r2SCAN+rVV10 gives TlLaO2 in #164 a net magnetic moment of 0.00 μB/atom.

r2SCAN+rVV10 predicts that RbNaSe in #62 has a net magnetic moment of 0.00 μB/atom.

DFT (PBE) predicts that La6OsI10 in #2 has a net magnetic moment of 0.00 μB/atom.

r2SCAN+rVV10 predicts that Sc(OH)2Br in #164 has a net magnetic moment of 0.00 μB/atom.

r2SCAN meta-GGA predicts that Gd3MgRu2 in #123 has a net magnetic moment of 3.60 μB/atom.

r2SCAN+rVV10 gives YVI6 in #146 a net magnetic moment of 0.25 μB/atom.

DFT (PBE) gives silver metaphosphate (AgPO3) in #98 a net magnetic moment of 0.00 μB/atom.

r2SCAN meta-GGA gives V2Ru4SiAs in #123 a net magnetic moment of 0.00 μB/atom.

r2SCAN+rVV10 predicts that AuInTe2 in P42/mbc has a net magnetic moment of 0.00 μB/atom.

r2SCAN meta-GGA predicts that LiPt in P-6m2 has a net magnetic moment of 0.00 μB/atom.

r2SCAN+rVV10 gives Rb3PbCr2O4 in #1 (remark: the magnetic order is undecided) a net magnetic moment of 0.15 μB/atom.

DFT (PBE) gives BVO (BiVO4) in #140 a net magnetic moment of 0.00 μB/atom.

r2SCAN+rVV10 gives Rb2KHoF6 in P21/c (remark: 4f moments left out) a net magnetic moment of 0.00 μB/atom.

r2SCAN meta-GGA gives LaBeB in #194 a net magnetic moment of 0.00 μB/atom.

r2SCAN meta-GGA predicts that YHfSi in I4/mmm has a net magnetic moment of 0.37 μB/atom.

r2SCAN+rVV10 predicts that Al3SbSe4 in Pnma has a net magnetic moment of 0.00 μB/atom.